Computed values

DFT-r2SCAN predicts that TiMo₃C₂N₂ in P3̄m1, trigonal has a theoretical energy band gap of 0.00 eV.